{"compound": "(44-83) twin interface in TaN (WC type)", "method": "RPBE", "remark": "not checked against measurements; a lower structure may exist", "γGB [J m⁻²]": 2.528}